Computed values

| formula | symmetry | system | theory | result |
|---|---|---|---|---|
| ordered Sn₀.₅Ge₀.₅S₂ | No. 10 | - | HSE06@PBE | calculated energy gap 1.57 eV |
| Sn₄Ge₃Si₅ | No. 8 | - | DFT (PBE) | average volume per atom 27.9 Å³/atom |
| Co₃GeSnS₂ | No. 166 | (0001) in-plane biaxial strain of -1.5% | DFT (PBEsol) | DOS near E_F (about ±0.2 eV) 0.632 states/eV per atom; largest atomic spin magnetic moment 0.000 μB; E_strained − E_unstrained 4.661 meV atom⁻¹; average in-plane stress (σ_xx + σ_yy)/2 (tensile > 0) -3.587 GPa |
| zirconium tetrabromide | No. 13 | (001) in-plane biaxial strain of +3%, no out-of-plane cell relaxation | DFT-LDA | E_strained − E_unstrained 5.455 meV atom⁻¹; average in-plane stress (σ_xx + σ_yy)/2 (tensile > 0) 0.868 GPa |